{"formula": "Zr2ZnSi", "sg": "Amm2", "case": "(010) surface, 7.6 Å film", "xc": "LDA", "remark": "doubtful: it includes the strain energy of another functional's geometry", "surface energy [J/m²]": 2.34}
{"formula": "hexagonal SrCu3Si2(10-10) surface", "sg": "P63/mmc, No. 194", "case": "7.0 Å film", "xc": "HSE06", "remark": "doubtful: it includes the strain energy of another functional's geometry", "surface energy [J/m²]": 1.21}
{"formula": "monoclinic Ag4Cu(001) surface", "sg": "C2/c, No. 15", "case": "9.2 Å film", "xc": "LDA", "remark": "doubtful: it includes the strain energy of another functional's geometry", "surface energy [J/m²]": 1.38}
{"formula": "orthorhombic BeGeN2(100) surface", "sg": "Pna21, No. 33", "case": "5.1 Å film", "xc": "HISS", "remark": "doubtful: it includes the strain energy of another functional's geometry", "surface energy [J/m²]": 1.89}
{"formula": "hexagonal Cu3Si(0001) surface", "sg": "P63/mmc, No. 194", "case": "8.1 Å film", "xc": "HSE06", "remark": "doubtful: it includes the strain energy of another functional's geometry", "surface energy [J/m²]": 1.09}
{"formula": "hexagonal TiAuAl(11-20) surface", "sg": "P-6m2, No. 187", "case": "10.9 Å film", "xc": "MS-B86bl", "remark": "doubtful: it includes the strain energy of another functional's geometry", "surface energy [J/m²]": 1.74}
{"formula": "rhombohedral Mg5Zn(10-10) surface", "sg": "R32, No. 155", "case": "9.2 Å film", "xc": "PBEsol", "surface energy [J/m²]": 0.77}
{"formula": "Ba2PdPH", "sg": "P21/m", "case": "(010) surface, 4.4 Å film", "xc": "PET-MAD-S 1.6 (machine-learned potential)", "surface energy [J/m²]": 0.53}
{"formula": "monoclinic Cs2CaCd2S4(010) surface", "sg": "C2/m, No. 12", "case": "6.3 Å film", "xc": "PBEsol", "remark": "doubtful: the cell's symmetry or starting geometry may have kept it from a lower structure", "surface energy [J/m²]": 0.56}
{"formula": "rhombohedral Co3Zn(11-20) surface", "sg": "R-3m, No. 166", "case": "6.3 Å film", "xc": "HISS", "remark": "doubtful: it includes the strain energy of another functional's geometry", "surface energy [J/m²]": 1.67}
{"formula": "trigonal Mo2Al(10-11) surface", "sg": "P-3m1, No. 164", "case": "8.8 Å film", "xc": "r²SCAN+SOC", "remark": "doubtful: it includes the strain energy of another functional's geometry", "surface energy [J/m²]": 2.53}
{"formula": "orthorhombic Mg5Pt6Al(001) surface", "sg": "Immm, No. 71", "case": "12.4 Å film", "xc": "r2SCAN", "surface energy [J/m²]": 1.55}
{"formula": "Zn6S5Se", "sg": "C2", "case": "(100) surface, 17.2 Å film", "xc": "HSE06", "surface energy [J/m²]": 0.47}
{"formula": "tetragonal Ta2MnFe(110) surface", "sg": "P4/mmm, No. 123", "case": "8.6 Å film", "xc": "rVV10", "remark": "doubtful: it includes the strain energy of another functional's geometry", "surface energy [J/m²]": 2.93}
{"formula": "tetragonal CaCuSn(100) surface", "sg": "P4/nmm, No. 129", "case": "11.1 Å film", "xc": "PBEsol", "surface energy [J/m²]": 0.89}
{"formula": "tetragonal ScRhAu2(100) surface", "sg": "I4/mmm, No. 139", "case": "5.8 Å film", "xc": "SevenNet-0 (machine-learned potential)", "surface energy [J/m²]": 1.24}
{"formula": "AuAg4", "sg": "R-3m", "case": "(10-11) surface, 9.9 Å film", "xc": "PET-OMAD-S (machine-learned potential)", "surface energy [J/m²]": 1.18}
{"formula": "La3Co", "sg": "Pnma", "case": "(100) surface, 10.4 Å film", "xc": "SevenNet-l3i5 (machine-learned potential)", "surface energy [J/m²]": 0.58}
{"formula": "Ti2TaMn3", "sg": "P4/mmm", "case": "(101) surface, 11.3 Å film", "xc": "r2SCAN", "remark": "doubtful", "surface energy [J/m²]": 3.14}
{"formula": "hexagonal YCuZn(10-10) surface", "sg": "P-62m, No. 189", "case": "6.1 Å film", "xc": "r2SCAN", "surface energy [J/m²]": 1.53}
{"formula": "orthorhombic Pd4Ag(001) surface", "sg": "Immm, No. 71", "case": "13.8 Å film", "xc": "HSE06", "remark": "doubtful: it includes the strain energy of another functional's geometry", "surface energy [J/m²]": 1.63}
{"formula": "tetragonal LaPd4In2(101) surface", "sg": "I4/mmm, No. 139", "case": "13.1 Å film", "xc": "OFR2", "remark": "doubtful: it includes the strain energy of another functional's geometry", "surface energy [J/m²]": 1.13}
{"formula": "monoclinic W2P3(001) surface", "sg": "C2/m, No. 12", "case": "7.6 Å film", "xc": "HSE12s", "remark": "doubtful: it includes the strain energy of another functional's geometry", "surface energy [J/m²]": 2.09}
{"formula": "LaSnSe", "sg": "P4/nmm", "case": "(100) surface, 4.2 Å film", "xc": "LDA", "remark": "doubtful: it includes the strain energy of another functional's geometry", "surface energy [J/m²]": 0.67}